Q: What does HSE06-D3(BJ)//r2SCAN+rVV10 give for the reaction O-H* + MoO2Cl2 → O-MoO2Cl* + HCl at a full inhibitor layer of (dimethylamino)trimethylsilane (bound by SiMe3(NMe2) + H* → SiC3H9* + C2H7N; 2.5 per nm²), less one molecule per cell, on alpha-cristobalite SiO2(101) with 4.9 surface hydroxyls per nm² present as single silanols (surface cell area 1.63 nm²) (remark: not checked against measurements)?
A: The transition-state energy (relative to the separated reactants) is 0.01 eV, the activation barrier (from the adsorbed state) is 0.85 eV, the reaction energy (from the separated reactants to the adsorbed products) is -0.34 eV and the reaction energy (from the separated reactants to the separated products) is -0.23 eV.

Q: What does r2SCAN-D4//rev-vdW-DF2 give for solid Cu(C10H11O2)2 (C10H11O2 has SMILES CC(C)c1cccc([O-])c(=O)c1) (molecular crystal, space group P21/c, 2 formula units per primitive cell) (remark: the same calculation in rev-vdW-DF2 missed its lab check on differences between like compounds)?
A: The static sublimation energy (no vibrations) is 169.8 kJ/mol, the sublimation enthalpy at 298 K (estimated as the static energy minus 2RT) is 164.8 kJ/mol and the D4 dispersion part of the static sublimation energy is 103.8 kJ/mol.